Calculated properties

Formula, Space group, Case, Functional, Result
"Si: the Si(001) surface with 2 F and 2 O added, structure 9c992d", -, -, PBEsol, energy relative to the starting structure -1.11 eV
ThIrGe3, Cmmm, (100) surface plane, r²SCAN+rVV10, WF 5.09 eV
Na2CdSiO4, Pc, -, r2SCAN, calculated electronic band gap 3.04 eV
ThBrF3, Pnma, -, DD-r²SCANH with spin-orbit coupling, "smallest vertical gap relative to the band gap E_g, both from DD-r2SCANH 0.00 eV"
BaMg2Cu3, Cmmm, -, r2SCAN, cell volume per atom 20.9 Å3/atom
ScCoNi, Imma, -, r2SCAN, E_f -0.35 eV atom⁻¹
K2Cu3Se3, P4/nmm, -, PBE, ρ 4.60 g/cm³; decomposition energy (negative if stable) 52 meV per atom; cohesive energy (E_coh) 3.07 eV atom⁻¹; electronic density of states at the Fermi level N(E_F) 0.52 per eV per atom
CeBi2O4S, P4/mmm, -, r²SCAN+U, cell volume per atom 16.2 Å3/atom